Calculated properties

According to DFT (PBEsol), the (010) orthorhombic ZnSiN2 surface [Pna2_1, orthorhombic] (9.4 Å thick film) has a mean distance to the nearest neighbour of 1.776 Å, a distance between the film's outermost nuclei of 8.237 Å and a shortest distance between two atoms of 1.652 Å.
According to DFT (PBE), the (10-10) wurtzite GaSb surface (11.4 Å thick film) has a mean distance to the nearest neighbour of 2.661 Å, a distance between the film's outermost nuclei of 9.452 Å and a shortest distance between two atoms of 2.611 Å.
At the DFT (PBE) level, the (11-20) surface of PbCdTe2 [R-3m] (9.0 Å film) shows a mean distance to the nearest neighbour of 2.875 Å, a distance between the film's outermost nuclei of 7.690 Å and a shortest distance between two atoms of 2.793 Å.
At the PBE+D3(BJ) level, a freestanding sheet of ZrSeTe [P3m1, trigonal] (1 ML) shows a mean distance to the nearest neighbour of 2.755 Å, a height between the outermost atoms of 3.411 Å and a lattice constant a of 3.827 Å.
According to DFT (PBEsol), the (100) surface of TiWO5 [Pmn21] (7.6 Å film) has a mean distance to the nearest neighbour of 1.778 Å, a distance between the film's outermost nuclei of 6.494 Å and a shortest distance between two atoms of 1.709 Å.
At the DFT (PBEsol) level, the (001) GeSi2N4 surface [P2_1/m, monoclinic] (13.6 Å thick film) shows a mean distance to the nearest neighbour of 1.741 Å, a distance between the film's outermost nuclei of 14.39 Å and a shortest distance between two atoms of 1.704 Å.
According to rev-vdW-DF2, a freestanding sheet of Bi2SeTe2 [R3m, rhombohedral] (number of layers: 2) has a mean distance to the nearest neighbour of 3.039 Å, a height between the outermost atoms of 17.47 Å and a mean spacing of the layers of 10.04 Å.
According to DFT (PBEsol), the (11-20) surface of RuCo3Ni2 [P3m1] (3.8 Å film) has a mean distance to the nearest neighbour of 2.323 Å, a distance between the film's outermost nuclei of 2.470 Å and a shortest distance between two atoms of 2.250 Å.